r2SCAN meta-GGA run on barium lanthanum oxide BaLa₂O₄ (space group Fd3̄m, No. 227), (311) surface finished: ionisation energy = 3.42 eV
r2SCAN+rVV10 run on copper(I) tetracyanoborate (CuBC₄N₄) (space group P4̄3m, No. 215), (110) surface finished: ionisation energy = 7.26 eV